compound	space group	theory	remark	result
Cu20CrO12(AsO4)7	P1	r²SCAN+U	the magnetic order is undecided	largest atomic moment 0.71 μB; magnetisation 0.04 T; lead of parallel spins over the best other order -20 meV per magnetic atom
YLa₂As₂	P4/mbm, No. 127	r2SCAN	the magnetic order is undecided	largest atomic moment 0.11 μB; magnetisation 0.05 T; size of the spin polarisation at Fermi level 38 %; lead of parallel spins over the best other order 3 meV per magnetic atom
NiAs-type vanadium monophosphide	P6₃/mmc, No. 194	r2SCAN	-	largest atomic moment 1.15 μB; magnetisation 0.00 T; size of the spin polarisation at Fermi level 0.00 %; lead of parallel spins over the best other order -66.7 meV per magnetic atom
VZn₇Hg₈O₁₆	C2/m, No. 12	r²SCANh	-	largest atomic moment 0.79 μB; magnetisation 0.00 T; lead of parallel spins over the best other order -1 meV per magnetic atom
V₇Ta₃Si₆	P6̄2m, No. 189	r2SCAN	-	largest atomic moment 1.13 μB; magnetisation 0.17 T; size of the spin polarisation at Fermi level 13 %; lead of parallel spins over the best other order 11 meV per magnetic atom
CuSc₂Si	P2₁/m, No. 11	r²SCAN+rVV10	-	largest atomic moment 0.20 μB; magnetisation 0.13 T; size of the spin polarisation at Fermi level 36 %; lead of parallel spins over the best other order 10 meV per magnetic atom
FeZnLuO₄	R3m, No. 160	HSE06	-	largest atomic moment 3.91 μB; magnetisation 0.00 T; lead of parallel spins over the best other order -163 meV per magnetic atom
NbTi₂O₆	Cmmm, No. 65	r2SCAN	-	largest atomic moment 0.45 μB; magnetisation 0.06 T; size of the spin polarisation at Fermi level 88 %; lead of parallel spins over the best other order -10 meV per magnetic atom
TiZn₁₁Cd₄Se₁₆	I4̄2m, No. 121	r2SCAN	the magnetic order is undecided	largest atomic moment 1.46 μB; magnetisation 0.03 T; lead of parallel spins over the best other order 1 meV per magnetic atom
InEu₃O	Pm3̄m, No. 221	r²SCAN+rVV10	the magnetic order is undecided	largest atomic moment 6.66 μB; magnetisation 2.00 T; size of the spin polarisation at Fermi level 37 %; lead of parallel spins over the best other order 1 meV per magnetic atom
Cd₃Rh₂Ti₃	P4/mmm, No. 123	r2SCAN	the magnetic order is undecided	largest atomic moment 0.79 μB; magnetisation 0.00 T; size of the spin polarisation at Fermi level 0.00 %; lead of parallel spins over the best other order -2 meV per magnetic atom
V₆NaSe₈	R3̄, No. 148	r²SCAN+rVV10	-	largest atomic moment 1.60 μB; magnetisation 0.00 T; size of the spin polarisation at Fermi level 0.00 %; lead of parallel spins over the best other order -84 meV per magnetic atom
quadruple perovskite Ru₄Cu₃NaO₁₂	-	r2SCAN	-	largest atomic moment 1.05 μB; magnetisation 0.35 T; size of the spin polarisation at Fermi level 100 %
TaCd8Zn7Si16P32	I-4	r2SCAN	-	largest atomic moment 0.96 μB; magnetisation 0.03 T
Fe₃V₂Ge	P6₃/mmc, No. 194	r2SCAN	-	largest atomic moment 2.48 μB; magnetisation 0.00 T; size of the spin polarisation at Fermi level 0.00 %; lead of parallel spins over the best other order -21 meV per magnetic atom
In31RhTe16S32	P1	r²SCAN+rVV10	the magnetic order is undecided	largest atomic moment 0.90 μB; magnetisation 0.01 T; lead of parallel spins over the best other order 0.0 meV per magnetic atom